formula & space group & functional & Drude plasma energy ħΩ_p [eV] & Fermi-surface rms average of v$_F$ [×10⁵ m/s] & electrical resistivity times electron MFP [×10⁻¹⁶ Ω m²] & plasma frequency along the direction where it is lowest [eV] & maximum Drude plasma frequency [eV] & ρλ along the most favorable axis [×10⁻¹⁶ Ω m²] \\
\hline
Rh3Pt2B2 & C2/m & r²SCAN & 4.29 & 3.21 & 9.84 & 3.23 & 5.51 & 6.35 \\
orthorhombic AuCu$_2$Ca$_6$ & Immm, No. 71 & r²SCAN & 2.41 & 2.84 & 26.0 & 2.36 & 2.46 & 25.2 \\